DFT results

When a (001)-oriented LaNiSnSi surface in Cmcm (4.3-Å-thick slab) is calculated with DFT-PBEsol, the near-Fermi-level density of states (DOS, window half-width ≈ 0.2 eV) is 1.081 states/eV per atom. We ran DFT-PBEsol on a neutral nickel interstitial (Ni_{i}) in BaNi4Au8 in I4/mmm (supercell size: 26 atoms, reference: pure elements) (remark: doubtful: it relaxed to a cell whose proportions differ from the given one's by over 8%) and found that its defect formation energy is 2.35 eV.